dilithium metasilicate (Cmc2$_1$, orthorhombic), electron carriers / r2SCAN+SOC / thermoelectric power at 600 K and a carrier density of 1e+18 cm⁻³: -509 μV K⁻¹ / thermoelectric power at 600 K and a carrier density of 1e+19 cm⁻³: -313 μV K⁻¹ / thermoelectric power at 600 K and a carrier density of 1e+20 cm⁻³: -136 μV K⁻¹
BaSnTeO$_6$ (P-31c, trigonal), hole-type charge carriers / r2SCAN+SOC (remark: The holes are so heavy that they may hop rather than move in bands, which the calculation assumes) / thermoelectric power at 600 K and a carrier density of 1e+18 cm⁻³: 843 μV K⁻¹ / thermoelectric power at 600 K and a carrier density of 1e+19 cm⁻³: 644 μV K⁻¹ / thermoelectric power at 600 K and a carrier density of 1e+20 cm⁻³: 446 μV K⁻¹ / thermoelectric power at 600 K and a carrier density of 1e+21 cm⁻³: 248 μV K⁻¹
Sr$_2$CaMgSe$_4$ (P2/m, monoclinic), hole-type charge carriers / HSE06+SOC / thermoelectric power at 600 K and a carrier density of 1e+18 cm⁻³: 576 μV K⁻¹ / thermoelectric power at 600 K and a carrier density of 1e+19 cm⁻³: 380 μV K⁻¹ / thermoelectric power at 600 K and a carrier density of 1e+20 cm⁻³: 198 μV K⁻¹ / thermoelectric power at 600 K and a carrier density of 1e+21 cm⁻³: 70 μV K⁻¹
Ag2S (Cmcm), holes / r2SCAN+SOC / thermoelectric power at 600 K and a carrier density of 1e+18 cm⁻³: 718 μV K⁻¹ / thermoelectric power at 600 K and a carrier density of 1e+19 cm⁻³: 519 μV K⁻¹ / thermoelectric power at 600 K and a carrier density of 1e+20 cm⁻³: 323 μV K⁻¹ / thermoelectric power at 600 K and a carrier density of 1e+21 cm⁻³: 147 μV K⁻¹
Bi$_2$Ge$_3$O$_9$ (P6$_3$/m, hexagonal), electron carriers / r2SCAN+SOC / thermoelectric power at 600 K and a carrier density of 1e+18 cm⁻³: -658 μV K⁻¹ / thermoelectric power at 600 K and a carrier density of 1e+19 cm⁻³: -460 μV K⁻¹ / thermoelectric power at 600 K and a carrier density of 1e+20 cm⁻³: -269 μV K⁻¹ / thermoelectric power at 600 K and a carrier density of 1e+21 cm⁻³: -102 μV K⁻¹
LaRhC$_2$ (P4$_1$, tetragonal), electron carriers / HSE06+SOC / thermoelectric power at 600 K and a carrier density of 1e+18 cm⁻³: 52 μV K⁻¹ / thermoelectric power at 600 K and a carrier density of 1e+19 cm⁻³: 3 μV K⁻¹ / thermoelectric power at 600 K and a carrier density of 1e+20 cm⁻³: -194 μV K⁻¹ / thermoelectric power at 600 K and a carrier density of 1e+21 cm⁻³: -106 μV K⁻¹
Sr$_2$Pt$_3$O$_8$ (C2/m, monoclinic), electron carriers / r2SCAN+SOC (remark: The undoped crystal's own electrons and holes change the coefficient by 10 μV/K or more up to 10¹⁸ per cm³ at 900 K, and the second set's often at heavier doping and lower temperature too. Those values hang on the gap, and on giving electrons and holes the same relaxation time. r2SCAN usually makes a gap too narrow. HSE06 gives these bands a gap of 2.90 eV) / thermoelectric power at 600 K and a carrier density of 1e+18 cm⁻³: -736 μV K⁻¹ / thermoelectric power at 600 K and a carrier density of 1e+19 cm⁻³: -538 μV K⁻¹ / thermoelectric power at 600 K and a carrier density of 1e+20 cm⁻³: -340 μV K⁻¹ / thermoelectric power at 600 K and a carrier density of 1e+21 cm⁻³: -145 μV K⁻¹
cubic Ca2Sn (Fm-3m), holes / HSE06+SOC / thermoelectric power at 600 K and a carrier density of 1e+18 cm⁻³: 795 μV K⁻¹ / thermoelectric power at 600 K and a carrier density of 1e+19 cm⁻³: 607 μV K⁻¹ / thermoelectric power at 600 K and a carrier density of 1e+20 cm⁻³: 411 μV K⁻¹ / thermoelectric power at 600 K and a carrier density of 1e+21 cm⁻³: 229 μV K⁻¹
TaNiTe$_5$ (Cmcm, orthorhombic), hole-type charge carriers / r2SCAN+SOC (remark: The undoped crystal's own electrons and holes change the coefficient by 10 μV/K or more up to 10²¹ per cm³ at 300 K, up to 10²¹ at 600 K and up to 10²¹ at 900 K, and the second set's often at heavier doping and lower temperature too. Those values, of which some even have their sign reversed, hang on the overlap, and on giving electrons and holes the same relaxation time. r2SCAN can close a real gap. HSE06 gives these bands no gap) / thermoelectric power at 600 K and a carrier density of 1e+18 cm⁻³: -2 μV K⁻¹ / thermoelectric power at 600 K and a carrier density of 1e+19 cm⁻³: -2 μV K⁻¹ / thermoelectric power at 600 K and a carrier density of 1e+20 cm⁻³: -2 μV K⁻¹ / thermoelectric power at 600 K and a carrier density of 1e+21 cm⁻³: -2 μV K⁻¹
Sr$_2$AgO$_2$F (R-3m, rhombohedral), hole-type charge carriers / r2SCAN+SOC (remark: The holes are so heavy that they may hop rather than move in bands, which the calculation assumes) / thermoelectric power at 600 K and a carrier density of 1e+18 cm⁻³: 877 μV K⁻¹ / thermoelectric power at 600 K and a carrier density of 1e+19 cm⁻³: 678 μV K⁻¹ / thermoelectric power at 600 K and a carrier density of 1e+20 cm⁻³: 480 μV K⁻¹ / thermoelectric power at 600 K and a carrier density of 1e+21 cm⁻³: 281 μV K⁻¹
NaSn$_2$(PO$_4$)$_3$ (R-3, rhombohedral), hole-type charge carriers / r2SCAN+SOC (remark: The holes are so heavy that they may hop rather than move in bands, which the calculation assumes) / thermoelectric power at 600 K and a carrier density of 1e+18 cm⁻³: 815 μV K⁻¹ / thermoelectric power at 600 K and a carrier density of 1e+19 cm⁻³: 617 μV K⁻¹ / thermoelectric power at 600 K and a carrier density of 1e+20 cm⁻³: 418 μV K⁻¹ / thermoelectric power at 600 K and a carrier density of 1e+21 cm⁻³: 222 μV K⁻¹
Na$_3$SmBr$_6$ (R-3, rhombohedral), hole-type charge carriers / r2SCAN+SOC / thermoelectric power at 600 K and a carrier density of 1e+18 cm⁻³: 742 μV K⁻¹ / thermoelectric power at 600 K and a carrier density of 1e+19 cm⁻³: 543 μV K⁻¹ / thermoelectric power at 600 K and a carrier density of 1e+20 cm⁻³: 346 μV K⁻¹ / thermoelectric power at 600 K and a carrier density of 1e+21 cm⁻³: 153 μV K⁻¹
MgB$_{12}$C$_2$ (Imma, orthorhombic), electron carriers / r2SCAN+SOC / thermoelectric power at 600 K and a carrier density of 1e+18 cm⁻³: -650 μV K⁻¹ / thermoelectric power at 600 K and a carrier density of 1e+19 cm⁻³: -452 μV K⁻¹ / thermoelectric power at 600 K and a carrier density of 1e+20 cm⁻³: -259 μV K⁻¹ / thermoelectric power at 600 K and a carrier density of 1e+21 cm⁻³: -87 μV K⁻¹
Sr$_2$As$_6$O$_{11}$ (P1, triclinic), hole-type charge carriers / r2SCAN+SOC / thermoelectric power at 600 K and a carrier density of 1e+18 cm⁻³: 701 μV K⁻¹ / thermoelectric power at 600 K and a carrier density of 1e+19 cm⁻³: 503 μV K⁻¹ / thermoelectric power at 600 K and a carrier density of 1e+20 cm⁻³: 306 μV K⁻¹ / thermoelectric power at 600 K and a carrier density of 1e+21 cm⁻³: 115 μV K⁻¹
Sr$_5$CaSe$_6$ (C2/m, monoclinic), electron carriers / r2SCAN+SOC / thermoelectric power at 600 K and a carrier density of 1e+18 cm⁻³: -581 μV K⁻¹ / thermoelectric power at 600 K and a carrier density of 1e+19 cm⁻³: -384 μV K⁻¹ / thermoelectric power at 600 K and a carrier density of 1e+20 cm⁻³: -195 μV K⁻¹ / thermoelectric power at 600 K and a carrier density of 1e+21 cm⁻³: -55 μV K⁻¹
Sr$_8$P$_5$F (I-4, tetragonal), hole-type charge carriers / r2SCAN+SOC / thermoelectric power at 600 K and a carrier density of 1e+18 cm⁻³: 643 μV K⁻¹ / thermoelectric power at 600 K and a carrier density of 1e+19 cm⁻³: 445 μV K⁻¹ / thermoelectric power at 600 K and a carrier density of 1e+20 cm⁻³: 252 μV K⁻¹ / thermoelectric power at 600 K and a carrier density of 1e+21 cm⁻³: 84 μV K⁻¹